DFT results

Formula & Case & Theory & Remark & E$_{seg}$^FS (substitutional site in bulk Cu → most stable site on either fracture surface, negative = bound) [eV] \\
\hline
Ag at the Σ13 (510)[001] symmetric tilt grain boundary in fcc Cu & one solute atom per 0.98 nm² & r2SCAN meta-GGA & not checked against measurements & -0.86 \\